First-principles data

Calculations on KHg2F6 (space group C2/m) with r2SCAN+rVV10 yield a volume per atom of 19 Å³ per atom.

Calculations on Zn2GaPN4 (space group I-4) with r2SCAN yield a volume per atom of 11 Å³ per atom.

Calculations on a random solid solution of Sc₀.₇₅Ti₀.₂₅Rh₃ (space group Pm3̄m, No. 221) with r2SCAN yield a volume per atom of 15 Å³ per atom.

Calculations on Zr3IBr7 (space group P3m1) with r2SCAN+rVV10 yield a volume per atom of 30 Å³ per atom.

Calculations on a random alloy of CaSn0.5Ru0.5O3 (space group Pnma) with r2SCAN yield a volume per atom of 12 Å³ per atom.

With r2SCAN+U+rVV10, we obtain for Bi2NiF8 (space group C2/m) a volume per atom of 13 Å³ per atom.

With r2SCAN, we obtain for a random solid solution of Bi₀.₆₂₅Lu₀.₃₇₅VO₄ (space group I4₁/amd, No. 141) a volume per atom of 14 Å³ per atom.

Calculations on Sr₃Lu₂O₆ (space group I4/mmm, No. 139) with r2SCAN yield a volume per atom of 16 Å³ per atom.